Formula, Space group, Case, Functional, Remark, Result
Fr3RbBrCl3, Amm2, -, GGA-PBEsol, -, formation enthalpy -1.89 eV per atom
VFe3, I4/mmm, -, r2SCAN meta-GGA, doubtful, magnetic moment 1.47 Bohr magnetons per atom
MgPtF6, P-31c, -, r2SCAN meta-GGA, doubtful, effective mass of electrons 2.28 mₑ
InAl3Sb2As2, R3m, -, MACE-MPA-0 (machine-learned potential), -, C44 20.60 GPa; VRH Poisson's ratio 0.306; empirically estimated Vickers hardness 3.498 GPa; longitudinal wave speed cL in a polycrystal 4.341 km/s; transverse elastic wave velocity in the polycrystal 2.294 km/s; Debye characteristic temperature from elastic data 252.1 K
SrScS2, Imma, C2/m-type ordering, AM05, -, calculated band gap 0.00 eV
Cu5Ni, P4/mmm, -, PET-OMat-S (machine-learned potential), -, formation enthalpy 0.01 eV per atom
Pd3Cu2, R-3m, -, PET-OMAD-S (machine-learned potential), -, average volume per atom 13.4 Å³ per atom
Mo3Ru3AgAl, Pmm2, -, r2SCAN meta-GGA, -, maximum first-shell bond length around aluminum 2.841 Å